DFT-PBE predicts that tetragonal Ag2PdBr4 (silver palladium bromide) (P4/mmm) has a lowest optical phonon at the zone centre (negative if imaginary) of -78.87 cm⁻¹.

DFT-PBEsol gives orthorhombic BeSiCO (Pmm2) a density of 3.026 g/cm³ and a mean distance to the nearest neighbour of 1.777 Å.